{"compound": "Pd4Ag", "space_group": "R-3m, no. 166", "system": "-2% uniaxial deformation along [11-20]", "method": "r²SCAN", "ΔE vs. the undeformed cell [meV atom⁻¹]": 3.037, "stress along the uniaxial loading direction (positive for tension) [GPa]": -3.351}
{"compound": "USiS", "space_group": "P4/nmm", "system": "+1.6% biaxial strain in the (001) plane", "method": "PET-OMat-S (machine-learned potential)", "ΔE vs. the undeformed cell [meV atom⁻¹]": 8.301, "average of the two in-plane principal stresses (tension taken as positive) [GPa]": 4.217}
{"compound": "Hg3Zn3Se4Te2", "space_group": "Cm, no. 8", "system": "+1.6% (100) biaxial strain", "method": "SG4", "ΔE vs. the undeformed cell [meV atom⁻¹]": 2.710, "average of the two in-plane principal stresses (tension taken as positive) [GPa]": 1.020}
{"compound": "HfPd2In", "space_group": "P4/mmm, no. 123", "system": "+1.6% (001) biaxial strain", "method": "MACE-MPA-0 (machine-learned potential)", "ΔE vs. the undeformed cell [meV atom⁻¹]": 4.786, "average of the two in-plane principal stresses (tension taken as positive) [GPa]": 2.599}
{"compound": "TiPdNi4", "space_group": "F-43m, no. 216", "system": "-1.2% uniaxial deformation along [001]", "method": "PET-OMat-S (machine-learned potential)", "ΔE vs. the undeformed cell [meV atom⁻¹]": 1.193, "stress along the uniaxial loading direction (positive for tension) [GPa]": -2.606}
{"compound": "Nb2WMo4", "space_group": "Fmm2, no. 42", "system": "+2.4% uniaxial deformation along [010]", "method": "PET-OMAD-S (machine-learned potential)", "ΔE vs. the undeformed cell [meV atom⁻¹]": 5.265, "stress along the uniaxial loading direction (positive for tension) [GPa]": 4.511}
{"compound": "Si-III", "system": "+2.4% uniaxial deformation along [001]", "method": "GGA-PBEsol", "ΔE vs. the undeformed cell [meV atom⁻¹]": 5.185, "stress along the uniaxial loading direction (positive for tension) [GPa]": 3.810}
{"compound": "pyrochlore Bi2Sn2O7", "space_group": "Fd-3m", "system": "+2% uniaxial strain along [110]", "method": "PET-MAD-S 1.6+D3(BJ) (machine-learned potential)", "ΔE vs. the undeformed cell [meV atom⁻¹]": 3.262, "stress along the uniaxial loading direction (positive for tension) [GPa]": 3.825}
{"compound": "W2Si3Ge", "space_group": "Amm2", "system": "+2.4% uniaxial strain along [100], other dimensions held", "method": "PET-OMAD-S (machine-learned potential)", "ΔE vs. the undeformed cell [meV atom⁻¹]": 10.05, "stress along the uniaxial loading direction (positive for tension) [GPa]": 9.469}
{"compound": "Li2SiO3", "space_group": "Cmc2_1, no. 36", "system": "+3.6% uniaxial deformation along [010]", "method": "rigid-ion Morse (force field)", "ΔE vs. the undeformed cell [meV atom⁻¹]": 3.995, "stress along the uniaxial loading direction (positive for tension) [GPa]": 3.550}
{"compound": "Y2Ru2O7", "space_group": "Fd-3m, no. 227", "system": "-1% (001) biaxial strain", "method": "GGA-PBEsol", "remark": "doubtful", "ΔE vs. the undeformed cell [meV atom⁻¹]": 2.656, "average of the two in-plane principal stresses (tension taken as positive) [GPa]": -3.437}
{"compound": "ordered Sn0.8Ge0.2S0.8Se1.2", "space_group": "P3m1, no. 156", "system": "+1.2% uniaxial deformation along [0001]", "method": "r²SCAN+D3(BJ)", "ΔE vs. the undeformed cell [meV atom⁻¹]": 0.201, "stress along the uniaxial loading direction (positive for tension) [GPa]": 0.310}
{"compound": "NbPdSi", "space_group": "Pnma, no. 62", "system": "-1.2% (010) biaxial strain", "method": "r²SCAN", "ΔE vs. the undeformed cell [meV atom⁻¹]": 3.227, "average of the two in-plane principal stresses (tension taken as positive) [GPa]": -2.985}
{"compound": "Cu2Al9", "space_group": "P2_1/c, no. 14", "system": "shear strain of +2.25% between the [010] and [100] directions", "method": "EAM (force field)", "ΔE vs. the undeformed cell [meV atom⁻¹]": 0.484, "shearing stress (τ) [GPa]": 0.467}
{"compound": "InSiTe3", "space_group": "P-31m, no. 162", "system": "+1% (0001) biaxial strain", "method": "vdW-DF2", "ΔE vs. the undeformed cell [meV atom⁻¹]": 1.448, "average of the two in-plane principal stresses (tension taken as positive) [GPa]": 0.623}
{"compound": "In2AlP2As", "space_group": "P3m1, no. 156", "system": "+0.8% (0001) biaxial strain", "method": "PET-OMAD-S (machine-learned potential)", "ΔE vs. the undeformed cell [meV atom⁻¹]": 1.295, "average of the two in-plane principal stresses (tension taken as positive) [GPa]": 1.044}
{"compound": "ordered Sn0.5Ge2Si0.5N4", "space_group": "Pm, no. 6", "system": "shear strain of +5.4% between the [100] and [010] directions", "method": "GGA-PBEsol", "ΔE vs. the undeformed cell [meV atom⁻¹]": 5.673, "shearing stress (τ) [GPa]": 2.533}
{"compound": "chalcopyrite-type ZnSnSb2", "system": "+3% uniaxial deformation along [100]", "method": "GGA-PBEsol", "ΔE vs. the undeformed cell [meV atom⁻¹]": 3.773, "stress along the uniaxial loading direction (positive for tension) [GPa]": 1.375}
{"compound": "Rh6CuNiAl4", "space_group": "I4/mmm, no. 139", "system": "-2.4% (001) biaxial strain", "method": "GGA-PBEsol", "remark": "doubtful", "ΔE vs. the undeformed cell [meV atom⁻¹]": 13.34}
{"compound": "W3Au", "space_group": "Pm-3n, no. 223", "system": "ε = +1.6% along [111], all other strain components zero", "method": "SevenNet-l3i5 (machine-learned potential)", "ΔE vs. the undeformed cell [meV atom⁻¹]": 3.651, "stress along the uniaxial loading direction (positive for tension) [GPa]": 4.359}
{"compound": "FeCoNi2", "space_group": "I4/mmm", "system": "-2.4% biaxial strain in the (001) plane", "method": "PET-OMat-S (machine-learned potential)", "ΔE vs. the undeformed cell [meV atom⁻¹]": 13.03, "average of the two in-plane principal stresses (tension taken as positive) [GPa]": -8.379}
{"compound": "Mn3Zn11", "space_group": "Immm, no. 71", "system": "-3% (001) biaxial strain, out-of-plane dimension fixed", "method": "r²SCAN", "remark": "doubtful", "ΔE vs. the undeformed cell [meV atom⁻¹]": 19.81, "average of the two in-plane principal stresses (tension taken as positive) [GPa]": -7.753}
{"compound": "RuIn3", "space_group": "P4_2/mnm, no. 136", "system": "+1% uniaxial deformation along [100]", "method": "GGA-PBEsol", "ΔE vs. the undeformed cell [meV atom⁻¹]": 0.834, "stress along the uniaxial loading direction (positive for tension) [GPa]": 1.213}
{"compound": "Ag4CuNiSn2", "space_group": "Pm, no. 6", "system": "-0.5% uniaxial deformation along [100]", "method": "PET-OMat-S (machine-learned potential)", "ΔE vs. the undeformed cell [meV atom⁻¹]": 0.041, "stress along the uniaxial loading direction (positive for tension) [GPa]": -0.157}
{"compound": "TiCu2Al", "space_group": "Fm-3m, no. 225", "system": "+2.4% (111) biaxial strain, out-of-plane dimension fixed", "method": "MACE-MPA-0 (machine-learned potential)", "ΔE vs. the undeformed cell [meV atom⁻¹]": 16.34, "average of the two in-plane principal stresses (tension taken as positive) [GPa]": 7.460}
{"compound": "Cu2ZnGeTe4", "space_group": "I-42m", "system": "+1% biaxial strain in the (110) plane", "method": "vdW-DF-cx", "ΔE vs. the undeformed cell [meV atom⁻¹]": 1.590, "average of the two in-plane principal stresses (tension taken as positive) [GPa]": 0.917}
{"compound": "paraelectric LiTaO3", "system": "shear strain of +2.25% between the [0001] and [1-100] directions", "method": "GGA-PBEsol", "ΔE vs. the undeformed cell [meV atom⁻¹]": 1.890, "shearing stress (τ) [GPa]": 2.539}
{"compound": "YSc4Ir5", "space_group": "P4/mmm, no. 123", "system": "+2.4% (001) biaxial strain", "method": "GGA-PBEsol", "remark": "doubtful: the k-mesh, or the interpolation on it, may be too coarse", "ΔE vs. the undeformed cell [meV atom⁻¹]": 15.49, "average of the two in-plane principal stresses (tension taken as positive) [GPa]": 4.681}
{"compound": "V8Zn", "space_group": "I4/mmm, no. 139", "system": "-0.5% uniaxial deformation along [100]", "method": "r²SCAN", "ΔE vs. the undeformed cell [meV atom⁻¹]": -0.156, "stress along the uniaxial loading direction (positive for tension) [GPa]": 0.139}
{"compound": "Ag5Cu3", "space_group": "I4mm, no. 107", "system": "-1% uniaxial deformation along [100]", "method": "EAM (force field)", "ΔE vs. the undeformed cell [meV atom⁻¹]": 0.300, "stress along the uniaxial loading direction (positive for tension) [GPa]": -0.624}
{"compound": "ordered GaI0.5Br0.5", "space_group": "C2/m, no. 12", "system": "-2.4% (001) biaxial strain", "method": "PET-MAD-S 1.6+D3(BJ) (machine-learned potential)", "ΔE vs. the undeformed cell [meV atom⁻¹]": 6.413, "average of the two in-plane principal stresses (tension taken as positive) [GPa]": -1.292}
{"compound": "Na2Al2As3", "space_group": "P2_1/c, no. 14", "system": "-1.2% (010) biaxial strain", "method": "GGA-PBEsol", "ΔE vs. the undeformed cell [meV atom⁻¹]": 1.615, "average of the two in-plane principal stresses (tension taken as positive) [GPa]": -0.974}